Simulation summary

Calculations on a (112̄0)-oriented surface of Pd₆Te (R3̄m) with r2SCAN+rVV10 yield a work function of 4.98 eV. With DFT-r2SCAN, we obtain for a (011̄4)-oriented surface of Ti₉O₂N₄ (P3̄c1) a work function of 3.04 eV. Calculations on a (001)-oriented surface of Y₄Se₇ (P4̄2m) with r2SCAN+rVV10 yield a work function of 5.11 eV. Calculations on the (010) surface of Ti2Pd2Pt (Cmcm) with r2SCAN+rVV10 yield a work function of 4.52 eV. With DFT-PBEsol, we obtain for a (110)-oriented surface of fluorite-type cobalt disilicide (Fm3̄m) (NM calculation) a work function of 4.95 eV. In the lab, CoSi2 (Fm-3m) shows a work function of 4.55 eV (polycrystal). Calculations on a (213̄0)-oriented surface of Pd₇B₃ (P6₃mc) with RPBE yield a work function of 4.59 eV. With DFT-r2SCAN, we obtain for a (213̄0)-oriented surface of Sc₂In (P6₃/mmc) a work function of 3.75 eV. Calculations on a (123)-oriented surface of Lu₃Pd₂Ga₉ (Immm) with DFT-PBEsol yield a work function of 4.29 eV. Calculations on a (303̄1)-oriented surface of CaCdPb (P6̄2m) with DFT-r2SCAN yield a work function of 3.75 eV. Calculations on a (112̄0)-oriented surface of hexagonal osmium monoboride with DFT-r2SCAN yield a work function of 4.83 eV. Calculations on the (102) surface of Zr6ON2 (Pnnm) with DFT-r2SCAN yield a work function of 2.89 eV. Calculations on a (010)-oriented surface of Li₄PdSn (Cmcm) with DFT-r2SCAN yield a work function of 2.94 eV. Calculations on a (331)-oriented surface of Pd₂MnSn (Fm3̄m) with DFT-r2SCAN yield a work function of 4.26 eV. With DFT-PBEsol, we obtain for a (210)-oriented surface of W5Si3-type pentavanadium trisilicide a work function of 4.37 eV. With r2SCAN+rVV10, we obtain for a (103)-oriented surface of MgNiIr (Imma) a work function of 4.46 eV. With DFT-r2SCAN, we obtain for a (101)-oriented surface of HfFeAl (Cmcm) a work function of 4.12 eV.